r2SCAN+rVV10 predicts that P42/nmc-phase Hf0.5Zr0.5O2 whose cation sites are 3.12% Mg and whose O sites are 1.56% vacant, the vacancies compensating the dopant (polar-phase (111) in-plane lattice, ε∥ = 0%, this phase in its lowest-energy epitaxial orientation, single quasirandom Zr16Hf15MgO63 supercell) has an ECN of Mg of 4.8, a mean interatomic distance from Mg to its bonded neighbors of 2.079 Å, an ECN of Hf of 6.6, a mean interatomic distance from Hf to its bonded neighbors of 2.134 Å, an ECN of Zr of 6.7 and a mean interatomic distance from Zr to its bonded neighbors of 2.153 Å.
r2SCAN+rVV10 predicts that polar Pca2₁ ZrO2 containing Mg on 3.12% of cation sites together with compensating O-site vacancies on 1.56% of O sites (polar-phase (111) in-plane lattice, ε∥ = -1%, this phase in its lowest-energy epitaxial orientation, single quasirandom Zr31MgO63 supercell) has an ECN of Mg of 5.5, a mean interatomic distance from Mg to its bonded neighbors of 2.097 Å, an ECN of Zr of 6.7, a mean interatomic distance from Zr to its bonded neighbors of 2.137 Å, an ECN of O of 3.4 and a mean interatomic distance from O to its bonded neighbors of 2.135 Å.
r2SCAN+rVV10 gives antipolar orthorhombic (Pbca) ZrO2 with Mg on 3.12% of the cation sites and compensating vacancies on 1.56% of the O sites (stress-free, one quasi-random Zr31MgO63 cell) an ECN of Mg of 5.8, a mean interatomic distance from Mg to its bonded neighbors of 2.131 Å, an ECN of Zr of 6.7, a mean interatomic distance from Zr to its bonded neighbors of 2.146 Å, an ECN of O of 3.4 and a mean interatomic distance from O to its bonded neighbors of 2.144 Å.
r2SCAN+rVV10 gives P42/nmc-phase Hf0.5Zr0.5O2 whose cation sites are 3.12% Mg and whose O sites are 1.56% vacant, the vacancies compensating the dopant (σ = 0, single SQS configuration, Zr16Hf15MgO63) an ECN of Mg of 4.8, a mean interatomic distance from Mg to its bonded neighbors of 2.084 Å, an ECN of Hf of 6.6, a mean interatomic distance from Hf to its bonded neighbors of 2.136 Å, an ECN of Zr of 6.7 and a mean interatomic distance from Zr to its bonded neighbors of 2.155 Å.